Calculated properties

Calculations on phosphorus incorporated on the oxygen sublattice (PO) in beta-gallium oxide (O site with 3 Ga ligands, mean bond length 1.91 Å, net spin moment 1 μB when the charge is +2 and 0 μB when it is +1, metastable geometry at charge +1) with DD-r²SCAN (remark: one charge is never the lowest (negative U); the host also self-traps holes; such values missed their lab check) yield a vertical emission energy if radiative (hole capture at charge +1) of 1.64 eV and a vertical photoionization energy (hole release from charge +2) of 4.15 eV.
With PBEsol on HSE06 geometries, we obtain for a defect pair of titanium incorporated on the zirconium sublattice and lanthanum incorporated on the zirconium sublattice (TiZr–LaZr) in monoclinic zirconia (space group No. 14) (spin-1/2 center with charge -2 and roughly C1 symmetry) a net spin on all the La atoms of 0.00 electrons, a net spin on all the O atoms of 0.12 electrons, a net spin on all the Ti atoms of 0.76 electrons and a net spin on all the Zr atoms of 0.12 electrons.
Calculations on one F atom replacing one O atom in amorphous In-Ga-Zn oxide (In:Ga:Zn atomic ratio 4:1:1) (averaged over sites) with HISS (remark: a learned potential made the glass; not checked against measurements; the sites that gave a value needn't be typical; some of the neutral vacancies are shallow in r2SCAN, and may ionise in a larger cell) yield a Fermi level, counted upwards from the conduction band minimum, at which the ion takes two electrons and parts into a neutral O vacancy and a distant ion (charge +1) of 0.59 eV.
With ωB97M-V/SMD//B3LYP-D4, we obtain for hydrolytic cleavage of the Si-O linkage of Si(CH2NH2)(OH)2-OSiH3 in neutral water (cluster model, low-k film or silane monolayer) (associative mechanism, in pure water, 3 extra water molecules treated explicitly) (remark: this method missed its lab check) a Gibbs energy of the reactant complex relative to the separated reactants (25 °C) of -1.0 kJ/mol, a Gibbs energy of the first transition state relative to the separated reactants (Si-O forms and H transfer, 25 °C) of 50.2 kJ/mol, a Gibbs energy of the intermediate relative to the separated reactants (adduct, 25 °C) of 13.7 kJ/mol, a Gibbs energy of the second transition state relative to the separated reactants (Si-O breaks, 25 °C) of 39.8 kJ/mol and a Gibbs energy of the product complex relative to the separated reactants (25 °C) of 5.1 kJ/mol.
With ωB97M-V//ωB97X-D3(BJ), we obtain for the gas-phase ligand exchange Ir(Me-amd)(CO)2 + AlH3 → IrH(CO)2 + AlH2(Me-amd) (Me-amd: N,N'-dimethylacetamidinate) (remark: not checked against measurements; one step's saddle wasn't found in DFT; part of the path wasn't followed, so the barrier may be higher) a transition-state enthalpy at 298 K (relative to the separated reactants, singlet path, step 1 of 2) of -107.0 kJ/mol.
Calculations on Mo(CH3C(CH2)(CH3)N)((CH3)3CN)(N(CH3)2)2 adsorbed on Mo/Si-terminated tetragonal MoSi2(110) with rev-vdW-DF2 (remark: this method missed its lab check) yield a formation energy (against Mo(s), CH4(g), NH3(g) and H2(g)) of 7.52 eV.
Calculations on an O DB (two Al backbonds) + H near the a-Al2O3/ML-WSe2 interface (z = 1.3 Å into amorphous Al2O3, with z = 0 at interface 1) with r²SCAN+rVV10 (remark: one site in one model; a lower structure may be missing; not checked against measurements) yield a passivation reaction energy (negative if exothermic) exchanging atoms with H2 molecules (Fermi level at mid-gap of monolayer WSe2) of -0.82 eV.
Calculations on an O atom (bonded to 3 Si at 1.75 to 1.86 Å; 4.3 Å from the defect's centre; 0.1 Å into the amorphous SiO2 from the Si/SiO2 interface at the channel's lower face) at an O vacancy (charge +2; 1.7 Å into the amorphous SiO2 from the SiO2/Hf0.5Zr0.5O2 interface nearest the channel's lower face) in a stack of Si(001)/SiO2/Hf0.5Zr0.5O2 stack with r²SCAN ΔSCF on HSE06 geometries (remark: atoms' shifts narrowly missed their lab check; one small model of the interface) yield a core-level O 1s binding-energy shift (relative to the same atom without the defect) of 2.14 eV.
With rev-vdW-DF2, we obtain for the band of the antisymmetric Hf-N stretch of N bonded to two C and Hf (mixed with the rock of CH3 bonded to N; symmetric N-C stretch of CH3 bonded to N; 2 modes per cell) at the reacting site after the step Si-H* + Hf(NMe2)4 → Si-Hf(NMe2)3* + HNMe2 on H-passivated Si0.5Ge0.5(100)-2×1 surface with one H atom per dimer atom (1.2 nm² per periodic cell) (remark: one random arrangement of the alloy; the product may have lower forms) a mean length of the stretching bonds of 2.017 Å.
Calculations on an AbC AbC parallel bilayer, CdI2-type ZnBr2 on HfSe2 (stacking sequence read from the bottom up, capital letters denote anions, lattice-matched by strain) with HSE06 on r²SCAN+rVV10 geometries (remark: not checked against measurements) yield a valence band maximum relative to the vacuum above (at Γ) of -6.001 eV, a share of the valence band maximum on layer 1 from the bottom of 100 %, a share of the valence band maximum on layer 2 from the bottom of 0.00 %, a conduction band minimum relative to the vacuum above (at M) of -4.755 eV, a share of the conduction band minimum on layer 1 from the bottom of 100 % and a share of the conduction band minimum on layer 2 from the bottom of 0.00 %.
Calculations on H3O⁺-assisted cleavage of the Si–O bond by H3PO4 in water for the Si(OSiH3)2(OH)-OSiH3 cluster model of SiO2 (associative reaction path, 1 M etchant as a preformed complex, 3 added explicit waters) with PBE0-D3(BJ)/SMD//B3LYP-D4 (remark: this method missed its lab check; the change with temperature is unreliable) yield a log10 of the Eyring rate per bond in s⁻¹ (80 °C, 1 mol/L of preassociated etchant) of -0.5 and a log10 of the Eyring rate per bond in s⁻¹ (160 °C, 1 mol/L of preassociated etchant) of -0.3.
With r²SCAN with semicore states, we obtain for an O atom (bonded to 3 In at 2.01 to 2.22 Å) in amorphous oxide of In and Ga in the atomic ratio 1:1 (defect-free quenched configuration #7) (remark: such values missed their lab check; a learned potential made the glass) a quadrupole coupling C_Q of ¹⁷O of 4.17 MHz.
With r²SCAN+rVV10, we obtain for La,Nb co-doped antipolar orthorhombic Pbca HfO2 with 6.25% La and 6.25% Nb on the cation sites (epitaxially strained to the (001) plane of the polar phase at +2% biaxial strain, in its own lowest-energy orientation, single Hf28La2Nb2O64 SQS) a volume per cation site of 34.23 Å³ and a mean in-plane stress (positive if tensile) of 7.8 GPa.
With RPBE on r²SCAN geometries, we obtain for an interstitial beryllium atom (Be_i) in niobium disilicide (NbSi2) (space group No. 180) (remark: not checked against measurements) a solution energy (against bulk Be) of 1.29 eV.
With r2SCAN, we obtain for Pt migration by the vacancy mechanism in CuAl2 (space group I4/mcm) (starting from Pt on Al's site and a vacancy of Al, whose lowest pair has Pt moved to Cu's site) (remark: not checked against measurements; the host rearranges differently round the pair and the lone vacancy) a solute-vacancy binding energy (positive if they attract) of 0.27 eV.
With ωB97X-D3(BJ), we obtain for the ZrClI3 + HI → ZrI4 + HCl protolysis transition state in the gas phase (on the singlet potential energy surface) a Zr-Cl distance (breaking bond) of 2.53 Å, a Zr-Cl Mayer bond order (breaking bond) of 0.68, a H-I distance (breaking bond) of 1.83 Å, a H-I Mayer bond order (breaking bond) of 0.53, a Zr-I distance (forming bond) of 2.94 Å and a Zr-I Mayer bond order (forming bond) of 0.62.
Calculations on platinum incorporated on the iridium sublattice (PtIr) in iridium monosilicide (IrSi) (space group No. 62) with optB86b-vdW on r²SCAN geometries (remark: not checked against measurements) yield a solution energy (against bulk Pt and bulk Ir) of -0.31 eV.
Calculations on a shorted capacitor of tetragonal (P4mm) BaTiO3 (001) on SrO-ended SrRuO3(001) and under TiN(001) (17 cation planes thick, ending in TiO2, cubic perovskite SrRuO3 and rock-salt TiN strained to fit the film, abrupt single-domain model, polarized away from the top interface) with r²SCAN+rVV10 (remark: not checked against measurements) yield a mean out-of-plane polar cation-anion offset in the bulk of 0.14 Å.
Calculations on the ligand-exchange equilibrium [Sb(C2H3O2)(OH)2(H2O)] + C2H4O2 ⇌ [Sb(C2H3O2)2(OH)(H2O)] + H2O in water (ligand, in any protonation state: acetate) with PBE0-D3(BJ)/SMD//B3LYP-D4 with 12 explicit outer waters (remark: not checked against measurements, and ωB97M-V/SMD's mean absolute error on binding constants is 2.5 log units) yield a log10 of the equilibrium constant at 25 °C of -0.6.
Calculations on the reaction Si2H6* → 2 SiH3* on Si-terminated TaSi2(10-12) precovered with 7.9 CH3O per nm² (slab cell with a surface area of 1.53 nm²) with rev-vdW-DF2 (remark: this method missed its lab check on clean surfaces' barriers; the surface itself rearranges; the layer rearranges into a lower form than its reference; an adsorbed state may be short-lived; it may split as it lands; the layer has a lower arrangement that the search missed; counts from the reactant's rearranged layer; the top may be too high, as its layer is in a higher form than the reactant's; the search may have missed a lower arrangement of the layer; may include a further rebuilding of the surface) yield an activation barrier from the adsorbed reactant of 1.91 eV.
Calculations on Mg/ZrN(100) (single adatom, bare surface) with r²SCAN+rVV10 (remark: this method missed its lab check on metal adatoms; the program warned about an electronic state) yield an adsorption energy from the free atom (negative if bound) of -1.263 eV.
With HSE06 on r²SCAN geometries, we obtain for a Zn atom (bonded to 4 O; 2.11 Å from the defect) at an O vacancy (charge +2; the missing O was bonded to 4 Zn; nearest metals Zn at 2.1 Å, Zn at 2.6 Å, Zn at 2.8 Å, Zn at 2.9 Å and Ga at 3.5 Å) in amorphous multicomponent oxide with In, Ga and Zn cations in a mole ratio of 1:3:6 (remark: such values missed their lab check; a learned potential made the glass) a quadrupole coupling C_Q of ⁶⁷Zn of 30.3 MHz.
With LAK + Landauer transport, we obtain for the (21-31) twin in hcp Ru with Cl atoms at the boundary (substitutional at Ru site, 3.21 solute atoms/nm²) (remark: the same calculation in r2SCAN missed its lab check on pure metals' clean boundaries; may not be converged) a specific resistance added to the clean boundary's of 0.197 fΩ m², a specific resistance of 0.975 fΩ m², a mean electron reflection probability of 59.6 % and a Landauer conductance per area of 0.6117 ×10¹⁵ S/m².
With ωB97M(2) with measured sublimation enthalpies and rev-vdW-DF2's formation energy of the solid, we obtain for the reaction Ni(Me-amd)2(g) + Al(CH3)3(g) → NiAl(s) + CH3NC(CH3)NCH2(g) + CH3CHNCH3(g) + 3/2 C2H4(g) + HCN(g) + 5/2 H2(g) (Me-amd: N,N'-dimethylacetamidinate) (remark: the same calculation in ωB97M-V missed its lab check) a reaction enthalpy at 298 K of 2.73 eV.